Computed values

formula & system & method & remark & result \\
\hline
the transition state in the aqueous oxidation of the Si-H bond of Si(CH3)3-H (a cluster model of hydrogen-rich SiC or SiCO) by peracetic acid & 3 further explicit waters, etchant at 1 mol/L, one-step oxidation; at this point: Si-O forms, H-O forms, Si-H breaks, O-O breaks and 2 H transfers & ωB97M-V/SMD//B3LYP-D4 & probably too high, as this functional overestimates saddles with a long O-O bond & Si-H Wiberg bond order (bond to the leaving group) 0.62; intrinsic atomic orbital charge on the central Si 1.30 e; intrinsic atomic orbital charge on the leaving H -0.08 e; Si-O Wiberg bond order (forming bond) 0.09 \\
second transition state in the aqueous cleavage of the Si-H bond of SiH(SiH3)F-H (a cluster model of silicon) by HF2⁻ & 3 further explicit waters, etchant at 1 mol/L, associative path; at this point: Si-O forms, Si-H breaks and H transfer & ωB97M-V/SMD//B3LYP-D4 & - & Si-H Wiberg bond order (bond to the leaving group) 0.34; intrinsic atomic orbital charge on the central Si 1.19 e; intrinsic atomic orbital charge on the leaving H -0.29 e \\
transition state in the aqueous oxidation of the Si-H bond of SiH(GeH3)2-H (a cluster model of SiGe) by peracetic acid & 3 further explicit waters, etchant at 1 mol/L, one-step oxidation; at this point: Si-O forms, H-O forms, Si-H breaks, O-O breaks and H transfer & ωB97M-V/SMD//B3LYP-D4 & - & Si-H Wiberg bond order (bond to the leaving group) 0.65; intrinsic atomic orbital charge on the central Si 0.60 e; intrinsic atomic orbital charge on the leaving H -0.10 e; Si-O Wiberg bond order (forming bond) 0.44 \\
the first intermediate in the aqueous cleavage of the Si-H bond of SiH3-H by water (helped by NH3) & 3 further explicit waters, etchant at 1 mol/L, associative path; at this point: adduct & ωB97M-V/SMD//B3LYP-D4 & - & Si-H Wiberg bond order (bond to the leaving group) 0.80; intrinsic atomic orbital charge on the central Si 0.66 e; intrinsic atomic orbital charge on the leaving H -0.29 e; Si-O Wiberg bond order (new bond) 0.33 \\